DFT results

HSE06 gives K2InVBr6 (P-1) a calculated Eg of 1.17 eV. HSE06 gives VCrCoSi (F-43m) a calculated Eg of 1.00 eV. r²SCAN+U+rVV10 predicts that manganese tetrafluoride (MnF4) (P21/c) has a calculated Eg of 2.83 eV. r²SCAN+rVV10 gives Na4Sc3CrTe8 (R-3m) a calculated Eg of 0.41 eV. HSE06 gives IrBiAs (P21/c) a calculated Eg of 0.38 eV. HSE06 gives MoSeBr (F-43m) a calculated Eg of 1.69 eV. HSE06 predicts that Sc20O19 (I4/m) has a calculated Eg of 0.00 eV. HSE06 predicts that MnZrSe4 (P2/m) has a calculated Eg of 0.15 eV.